formula	space group	case	theory	remark	formation energy [eV/atom]
Cs$_{6}$TeSe$_{5}$	P31m	-	PET-OMat-S+D3(BJ) (machine-learned potential)	-	-0.96
Fe$_{6}$RuIr	P-3m1	SL with (m, n) = (2, 2)	r²SCAN	doubtful: a missing or small moment may come from starting with too little spin, or none	0.47
PtAuAg$_{2}$	R-3m	SL with (m, n) = (1, 1)	PBEsol	-	-0.04
Pt$_{3}$Au	Pm-3m	-	LDA	doubtful: it includes the strain energy of another functional's geometry	0.09